Formula, Space group, System, Functional, Remark, Result
Cu₃S₄, #227, -, r2SCAN meta-GGA, -, volume 16.4 Å³/atom
CoAuSi₂, #31, "(100) face, thickness t = 7.0 Å", DFT (PBEsol), -, density of states within about 0.2 eV of the Fermi level 0.446 states/eV per atom
Hf₂N₂S, #194, "(112̄0) face, thickness t = 7.1 Å", DFT (PBEsol), -, ionization energy 6.15 eV
CuPt-ordered InGaSb2, R3m, "As substituting for Sb (next to 3 Ga and 1 In), 1 in 14", MACE-MPA-0 (machine-learned potential), -, substitution energy -0.04 eV
NaNO2, Imm2, "neutral O vacancy, 32-atom cell", DFT-LDA, -, net spin moment of the cell 2 μB; largest spin moment on one atom 1.353 μB
AuCu₄Al₅, #8, -, EAM (force field), doubtful: it relaxed to a cell whose proportions differ from the given one's by over 8%; without LO-TO splitting, top optical phonon 315 cm-1
ordered Ba₀.₅Sr₀.₅F₂, #166, "potassium substitutional on barium, 1 out of 4", WC, -, largest spin moment on one atom 0.093 μB
C40 tungsten disilicide, -, "(0001) face, thickness t = 11.1 Å", SevenNet-0 (machine-learned potential), -, surface energy 1.10 J/m2
Sn₂GeSe₆, #164, "bismuth substitutional on tin, 1 out of 8", rev-vdW-DF2, -, density of states within about 0.4 eV of the Fermi level 0.374 states/eV per atom
Si₆GeC₃Sn₂, #8, -, rev-vdW-DF2, -, volume 17.8 Å³/atom
CdZn3Se2Te2, Cmm2, -, PBE+D3(BJ), -, mean electron mass 0.07 m_e
face-centered tetragonal indium, -, -, DFT (PBEsol), -, "resistivity times mean free path, ρλ (along c) 7.182 10⁻¹⁶ Ω m²"
Ag3In2BiO6, C2/m, -, DFT (PBE), -, hole mass (harmonic mean over directions) 1.560 m_e; shear modulus (Hill average) 27.22 GPa; Young's modulus (Hill average) 74.87 GPa; highest zone-centre vibration of the computed cell 545.6 cm⁻¹; energy of mixing from AgInO2 and AgBiO2 in the R-3m structure -6.996 meV/atom; Poisson's ratio (Hill average) 0.375
TiPtSi2, Pmn21, "(100) surface, 8.1 Å film", DFT (PBE), -, mean distance to the nearest neighbour 2.521 Å; distance between the film's outermost nuclei 6.289 Å; shortest distance between two atoms 2.471 Å
Li₂Sr₂CTe, #31, "neutral vacancy on the lithium sublattice (11-fold site), periodic cell with 24 atoms", revPBE, -, net spin moment of the cell 0.999 μB; largest spin moment on one atom 0.119 μB
ordered In₀.₄Al₀.₄Ga₀.₂As, #5, -, DFT-LDA, -, volume 24.5 Å³/atom